Computed values

With PET-OMat-S (machine-learned potential), we obtain for the neutral point defect V$_{La}$ in ordered LaMg$_{0.75}$Zn$_{0.25}$ [#229] (32-atom supercell, elemental reference states) a formation energy E$_f$ of 1.72 eV.

With GGA-PBE, we obtain for the neutral point defect V$_{O}$ (next to 1 Ti) in macedonite (lead titanate) (30-atom supercell, elemental reference states) (remark: doubtful: it includes the strain energy of another functional's geometry) a formation energy E$_f$ of 4.76 eV.

Calculations on the neutral point defect V$_{Ge}$ (site 2 of 2) in ordered Ge$_{1.5}$Si$_{1.5}$N$_4$ [#5] (28-atom supercell, elemental reference states) with LDA (remark: doubtful: it includes the strain energy of another functional's geometry) yield a formation energy E$_f$ of 9.34 eV.

With PET-OMat-S (machine-learned potential), we obtain for a neutral Se vacancy (site 9 of 10) in Hf2Ta2TiSe10 [P3m1] (45-atom cell, from the pure elements) (remark: doubtful: it includes the strain energy of another functional's geometry) a formation energy E$_f$ of 2.37 eV.

Calculations on the neutral point defect H$_{i}$ in bismuth indate (BiInO$_3$) [#155] (30-atom supercell, elemental reference states) with PBE+D3(BJ) (remark: doubtful: it includes the strain energy of another functional's geometry) yield a formation energy E$_f$ of 1.38 eV.

With SevenNet-0 (machine-learned potential), we obtain for the neutral point defect Co$_{Rh}$ in RhCo [#166] (in the rhodium-rich limit, using a cell of 32 atoms) a formation energy E$_f$ of -0.33 eV.

With GGA-PBEsol, we obtain for the neutral point defect Te$_{Ni}$ in melonite (nickel ditelluride) (in the nickel-rich limit, using a cell of 27 atoms) (remark: doubtful) a formation energy E$_f$ of 2.75 eV.

Calculations on the neutral point defect P$_{Zn}$ in zinc tin phosphide (ZnSnP$_2$) [#115] (32-atom supercell, elemental reference states) with r²SCAN yield a formation energy E$_f$ of 3.79 eV.